Calculated properties

Crystal	Case	Theory	Remark	Result
InGaZnO4 in a low-density amorphous state at 5.24 g/cm³	O atom (bonded to 2 In and 2 Zn; 3.41 Å from the defect) at interstitial H (charge -1; as a hydroxyl; nearest metals Zn at 2.5 Å, In at 2.7 Å, In at 2.7 Å, Zn at 3.1 Å and In at 3.3 Å)	LAK on r²SCAN geometries	such values missed their lab check; a learned potential made the glass; it may ionize in a larger cell; metals trap two of the electrons, and in HSE06 such forms are almost never as stable as charge +1; includes a lasting rearrangement of the glass	C_Q (e²qQ/h) of ¹⁷O 1.37 MHz
amorphous In-Ga-Zn oxide (In:Ga:Zn = 3:1:1)	O atom (bonded to 2 In, 1 Ga and 1 Zn at 1.92 to 2.21 Å), defect-free, quenched sample 2	r2SCAN	such values missed their lab check; a learned potential made the glass	C_Q (e²qQ/h) of ¹⁷O -2.31 MHz; η (EFG) 0.62
a-InGaZnO (In:Ga:Zn = 2:2:1)	O atom (bonded to 1 Ga and 2 Zn at 1.83 to 1.93 Å), pristine, quenched model 7	r2SCAN	such values missed their lab check; a learned potential made the glass	C_Q (e²qQ/h) of ¹⁷O 4.72 MHz; η (EFG) 0.22
a-InGaZnO (In:Ga:Zn = 1:2:1)	O atom (bonded to 2 In, 1 Ga and 1 Zn at 1.95 to 2.27 Å), pristine, quenched model 2	r²SCAN with semicore states	such values missed their lab check; a learned potential made the glass; the sign means little, as η is near 1	C_Q (e²qQ/h) of ¹⁷O 1.94 MHz
a-InGaZnO (In:Ga:Zn = 1:3:2)	O atom (bonded to 1 In and 2 Ga; 2.24 Å from the defect) at an O vacancy (charge +2; the missing O was bonded to 1 In and 3 Ga; nearest metals Ga at 2.2 Å, In at 2.3 Å, Ga at 2.5 Å, Ga at 2.6 Å and Ga at 3.0 Å)	r2SCAN	such values missed their lab check; a learned potential made the glass	C_Q (e²qQ/h) of ¹⁷O 5.91 MHz; η (EFG) 0.51
a-InGaZnO (In:Ga:Zn = 4:2:3)	O atom (bonded to 3 In and 1 Zn; 3.11 Å from the defect) at an O vacancy (charge +2; the missing O was bonded to 2 In, 1 Ga and 1 Zn; nearest metals Ga at 2.0 Å, In at 2.1 Å, In at 2.5 Å, Zn at 2.6 Å and Zn at 3.2 Å)	r2SCAN	such values missed their lab check; a learned potential made the glass	C_Q (e²qQ/h) of ¹⁷O -1.71 MHz; η (EFG) 0.53
a-InGaZnO (In:Ga:Zn = 1:1:2)	O atom (of a hydroxyl; neighbours Ga at 1.97 Å (which has 5 O), Zn at 2.10 Å (4 O), Zn at 2.21 Å (4 O); H at 0.971 Å; 0.97 Å from the defect) at interstitial H (charge +1; as a hydroxyl; nearest metals Ga at 2.3 Å, Zn at 2.4 Å, Zn at 2.5 Å, Zn at 2.6 Å and In at 3.1 Å)	r2SCAN	such values missed their lab check; a learned potential made the glass	C_Q (e²qQ/h) of ¹⁷O -5.54 MHz; η (EFG) 0.42